Calculated properties

When the B jump across Si(II)-O-Si(IV) bridge no. 25 (bond angle 148°) in model A of the SiO2/Si(001) interface with total charge +1 is calculated with HSE06 (CP2K, on a learned potential's structure), the form. energy (ref. atom in c-Si and same-charge host) is 0.85 eV.
When a (11-23) grain boundary in Ru is calculated with LDA (CP2K, unrelaxed, basis: double-ζ polarised, grid ry: 600, mesh ang: 28, transmission mesh ang: 130), the specific resistance is 0.651 fΩ m².